clean Co(0001), adsorbed product of the step GaMe3 → GaMe2* + Me*, coverage 1.19 per nm²
functional: r²SCAN on r²SCAN+rVV10 geometries
remark: the product may have lower forms
work function after adsorption: 4.15 eV